Simulation summary

[r²SCAN] La4Si3 (I-43d): mean linear thermal expansion at 300 K in the full quasi-harmonic approximation by r2SCAN = 9.6 10⁻⁶/K, share of the positive part of the expansion at 300 K that modes with a negative Grüneisen parameter cancel, by r2SCAN = 0.0 %
[r²SCAN] M-NdTaO4: mean linear thermal expansion at 300 K in the full quasi-harmonic approximation by r2SCAN = 9.5 10⁻⁶/K, share of the positive part of the expansion at 300 K that modes with a negative Grüneisen parameter cancel, by r2SCAN = 0.0 % [expt.: linear thermal expansion coefficient = 9.87 10⁻⁶/K (fergusonite, dilatometry)]
[r2SCAN, fully quasi-harmonic] marcasite-type RuSb2: mean linear thermal expansion at 300 K in the full quasi-harmonic approximation by r2SCAN = 7.5 10⁻⁶/K
[r²SCAN] tetragonal Sr2MnSi2O7 (P-421m, No. 113): mean linear thermal expansion at 300 K in the full quasi-harmonic approximation by r2SCAN = 9.8 10⁻⁶/K, share of the positive part of the expansion at 300 K that modes with a negative Grüneisen parameter cancel, by r2SCAN = 1 %
[r²SCAN] Tm2NiPd3In2 (Pn-3m): mean linear thermal expansion at 300 K in the full quasi-harmonic approximation by r2SCAN = 17.5 10⁻⁶/K, share of the positive part of the expansion at 300 K that modes with a negative Grüneisen parameter cancel, by r2SCAN = 0.0 %
[r²SCAN] anti-K2NiF4-type K4OBr2: mean linear thermal expansion at 300 K in the full quasi-harmonic approximation by r2SCAN = 51.4 10⁻⁶/K, share of the other modes' expansion at 300 K that stiffening modes cancel, by r2SCAN = 0.0 %, adiabatic warming under pressure at 300 K by r2SCAN = 26.4 K/GPa
[r²SCAN] tetragonal PrNi2As2 (I4/mmm, No. 139): mean linear thermal expansion at 300 K in the full quasi-harmonic approximation by r2SCAN = 15.5 10⁻⁶/K, share of the positive part of the expansion at 300 K that modes with a negative Grüneisen parameter cancel, by r2SCAN = 0.0 %
[r²SCAN] orthorhombic SrZn2Ge2O7 (Cmcm, No. 63): mean linear thermal expansion at 300 K in the full quasi-harmonic approximation by r2SCAN = 1.4 10⁻⁶/K, share of the positive part of the expansion at 300 K that modes with a negative Grüneisen parameter cancel, by r2SCAN = 67 %, thermal expansion along the least expanding axis at 300 K by r2SCAN = -8.5 10⁻⁶/K
[r²SCAN] hexagonal Ag3Sn (P63/mmc, No. 194): mean linear thermal expansion at 300 K in the full quasi-harmonic approximation by r2SCAN = 30.1 10⁻⁶/K, share of the positive part of the expansion at 300 K that modes with a negative Grüneisen parameter cancel, by r2SCAN = 0.0 %, product of Young's modulus and the square of r2SCAN's mean linear expansion at 300 K = 37.6 J/(m³ K²) [expt.: Ag3Sn (Pmmn): linear thermal expansion coefficient = 22.2 10⁻⁶/K (289 to 509 K)]
[r2SCAN, fully quasi-harmonic] rhombohedral SrSiF6 (R-3m, No. 166): mean linear thermal expansion at 300 K in the full quasi-harmonic approximation by r2SCAN = 26.4 10⁻⁶/K
[r²SCAN] orthorhombic ScCoC2 (Amm2, No. 38): mean linear thermal expansion at 300 K in the full quasi-harmonic approximation by r2SCAN = 8.1 10⁻⁶/K, share of the positive part of the expansion at 300 K that modes with a negative Grüneisen parameter cancel, by r2SCAN = 4 %
[r²SCAN] quaternary Heusler MnFeCoSi: mean linear thermal expansion at 300 K in the full quasi-harmonic approximation by r2SCAN = 9.3 10⁻⁶/K, share of the positive part of the expansion at 300 K that modes with a negative Grüneisen parameter cancel, by r2SCAN = 0.0 %